Simulation summary

atomic F adsorbed on bare WC(0001), ending in W, coverage 1.14 per nm² by RPBE (remark: the same calculation in r2SCAN+rVV10 missed its lab check) => adsorption energy E_ads (negative = exothermic) -4.66 eV, E_ads (vs. ½ F₂) -3.68 eV